r²SCAN run on TiNi14Ga in P4/mmm finished: Ti 3d partial density of states at the Fermi level per eV per Ti atom = 0.45, Ni 3d partial density of states at the Fermi level per eV per Ni atom = 1.12, Ga 4s partial density of states at the Fermi level per eV per Ga atom = 0.035, Ga 4p partial density of states at the Fermi level per eV per Ga atom = 0.21
r²SCAN+rVV10 run on Br5 Cs3 Cu2 in Pnma finished: energy above hull (E_hull) = 0.0 meV atom⁻¹, energy of cohesion = 3.19 eV/atom, calculated density = 4.44 g/cm^3
r²SCAN+rVV10 run on C14H16N2S2 in P21/c finished: hole mass along an axis tilted 6° from [101] = 10 m_0, hole mass along an axis tilted 3° from [10−1] = 21 m_0, hole effective mass along the b axis = 25 m_0
r²SCAN+rVV10 run on Cl5 Cs1 Mg1 Tl2 in Immm finished: VBM-referenced center of mass of the occupied Cl 3p partial DOS = -1.86 eV
r²SCAN shifted to the HSE06 gap run on iridarsenite (iridium diarsenide) in P21/c finished: computed onset energy in excess of the band gap Eg = 0.35 eV, direct absorption onset at α = 10 μm⁻¹ = 1.86 eV, α_dir(589 nm) = 24 per μm, η_max of an ideal 0.5 μm thick solar cell (direct transitions only) = 22.2 %
r²SCAN run on Ag1 Ge4 La2 Pt1 in Amm2 finished: modulus of rigidity (G) = 38.7 GPa, elastic modulus = 102 GPa, ν = 0.32, calculated density = 8.31 g/cm^3, modulus of hydrostatic compression = 91.0 GPa, AU = 0.08
r²SCAN run on Cd1 H6 Ir1 Na1 in F-43m finished: energy above hull (E_hull) = 0.0 meV atom⁻¹, energy of cohesion = 2.85 eV/atom, calculated density = 6.61 g/cm^3, ΔEf with SOC = -0.265 eV/atom
r²SCAN run on TiMn2AlC2 in P63/mmc finished: reflectance (λ = 450 nm) = 48 %, reflectance (λ = 550 nm) = 54 %, reflectance (λ = 633 nm) = 53 %, reflectance (λ = 650 nm) = 52 %
r²SCAN run on La5 O1 Sn3 in I4/mcm finished: DOS at the Fermi level = 0.47 per eV per atom
r²SCAN shifted to the HSE06 gap run on B12 Br1 H12 K3 in R-3m finished: long-wavelength refractive index = 1.77, ε_inf = 3.12, real part of the complex refractive index at 589 nm = 1.79, Δn(λ → ∞) = 0.007, birefringence at 589 nm = 0.008, constringence = 41
r²SCAN run on Mg4 Mn1 Rh5 in P4/mmm finished: volume per atom = 15 A^3/atom
r²SCAN+rVV10 run on Ba2Cu3AgSb4 in P-4m2 finished: shortest Cu–Sb distance = 2.62 angstrom, shortest Ag–Sb distance = 2.78 angstrom, shortest Ba–Cu distance = 3.54 angstrom